Calculated properties

r²SCAN+rVV10+SOC gives C substitutional at the Se site of freestanding single-layer 2H-MoSe₂ (remark: such values missed their lab check) a transition level ε(0/-) measured from the VBM of 1.08 eV, a transition level ε(0/-) measured down from the CBM of 0.38 eV, a Fermi-level position of the 0/-1 charge-state transition, with the vacuum level as zero of -4.40 eV, a transition level ε(-/2-) measured from the VBM of 2.05 eV, a transition level ε(-/2-) measured down from the CBM of -0.59 eV and a Fermi-level position of the -1/-2 charge-state transition, with the vacuum level as zero of -3.43 eV. HSE06 hybrid DFT gives Sb adatom on free-standing monolayer InSe (remark: the defect holds the carrier little better than the perfect sheet does; such values missed their lab check) a transition level ε(2+/+) measured from the VBM of -0.19 eV, a transition level ε(2+/+) measured down from the CBM of 2.46 eV and a Fermi-level position of the +2/+1 charge-state transition, with the vacuum level as zero of -6.63 eV. DD-RSH-CAM predicts that substitutional Si on the N site in 2H-aluminium nitride (remark: this method missed its lab check) has a transition level ε(2+/+) measured from the VBM of 2.36 eV, a transition level ε(2+/+) measured down from the CBM of 4.04 eV, a transition level ε(+/0) measured from the VBM of 2.84 eV, a transition level ε(+/0) measured down from the CBM of 3.55 eV, a transition level ε(0/-) measured from the VBM of 3.49 eV and a transition level ε(0/-) measured down from the CBM of 2.91 eV. In experiments on AlN (P63mc), the defect level below the conduction band is 250 meV (for Si, donor) and the defect level below the conduction band is 62 meV (for Si, donor ionization energy, Si on cation site). DD-r²SCAN gives interstitial Na in α-quartz SiO2 (P3221) (net spin 1 μB at charge 0 and 0 μB at charge -1, in a metastable form at charge 0) (remark: one charge is never the lowest (negative U)) a transition level ε(0/-) measured from the VBM of 7.41 eV and a transition level ε(0/-) measured down from the CBM of 3.17 eV.